DFT-PBE run on ZrSi3C2Ge2 [P3m1, no. 156] finished: electronic density of states near the Fermi level (within about 0.2 eV) = 0.300 states/eV per atom
LDA (VWN) run on PdAs2 [I4/mmm, no. 139], biaxial ε∥ = -1.2%, (001) plane finished: electronic density of states near the Fermi level (within about 0.2 eV) = 0.416 states/eV per atom, average vF = 7.748 10⁵ m/s
PBE+D3(BJ) run on AgAsCl4 [P-1] finished: electronic density of states near the Fermi level (within about 0.2 eV) = 0.713 states/eV per atom
DFT-r2SCAN run on GeSi3C3Sn [Cm], +2.25% biaxial strain in the (001) plane finished: electronic density of states near the Fermi level (within about 0.2 eV) = 0.031 states/eV per atom, E_strain = 13.35 meV/atom, average in-plane stress (tensile positive) = 6.665 GPa